DFT results

| crystal | system | functional | remark | log10 k (s⁻¹) for barrier crossing from the adsorbed state, 300 °C | log10 k (s⁻¹) for barrier crossing from the adsorbed state, 400 °C |
|---|---|---|---|---|---|
| β-Si3N4(0001) with 6.0 NH2 and 6.0 NH per nm² | reaction N-HfCl(NH2)2* + NH3 → N-Hf(NH2)3* + HCl (co-reactant's ligand exchange; following N-H* + HfCl4 → N-HfCl3* + HCl and then N-HfCl3* + NH3 → N-HfCl2(NH2)* + HCl and then N-HfCl2(NH2)* + NH3 → N-HfCl(NH2)2* + HCl; the grafted Hf is bonded to one N and three NH2 of the surface), 1.50 nm² cell | transition-state theory on ωB97M-V//r2SCAN+rVV10 | r2SCAN+rVV10 missed its lab check on barriers; the products lie above the transition state | 4.5 | 5.6 |